Q: What does DFT (r2SCAN) give for AlTiB4 (#191)?
A: The density is 3.86 g cm⁻³, the energy relative to competing phases is 38 meV atom⁻¹, the cohesive energy is 6.04 eV/atom and the Fermi-level density of states is 0.18 per eV per atom.

Task: estimate the DFT (PBEsol) result for CuPt2Ti3O (#227).
Answer: density 11.03 g cm⁻³, energy relative to competing phases 29 meV atom⁻¹ and Fermi-level density of states 0.56 per eV per atom